DFT results

With DD-r²SCANH with spin-orbit coupling, we obtain for TlOBr (R-3m) a DD-r²SCANH direct–fundamental gap difference Eg,dir − Eg of 0.02 eV.

With DD-r²SCANH with spin-orbit coupling, we obtain for double perovskite Cs2AgInF6 (Fm-3m) a DD-r²SCANH direct–fundamental gap difference Eg,dir − Eg of 0.00 eV.

Calculations on CuInSnSe4 (I-4) with DD-r²SCANH with spin-orbit coupling yield a DD-r²SCANH direct–fundamental gap difference Eg,dir − Eg of 0.00 eV.

Calculations on AuBrF (Ibam) with DD-r²SCANH with spin-orbit coupling yield a DD-r²SCANH direct–fundamental gap difference Eg,dir − Eg of 0.07 eV.

With DD-r²SCANH with spin-orbit coupling, we obtain for Ba3Al2O5Cl2 (I4/mmm) a DD-r²SCANH direct–fundamental gap difference Eg,dir − Eg of 0.54 eV.

With DD-r²SCANH with spin-orbit coupling, we obtain for K2TeO3 (potassium tellurite) (P-3) a DD-r²SCANH direct–fundamental gap difference Eg,dir − Eg of 0.23 eV.

Calculations on Rb2Sr(O2)2Ne (I-42d) with DD-r²SCANH with spin-orbit coupling yield a DD-r²SCANH direct–fundamental gap difference Eg,dir − Eg of 0.13 eV.

With DD-r²SCANH with spin-orbit coupling, we obtain for CaHf3Se6Cl2 (R-3m) a DD-r²SCANH direct–fundamental gap difference Eg,dir − Eg of 0.82 eV.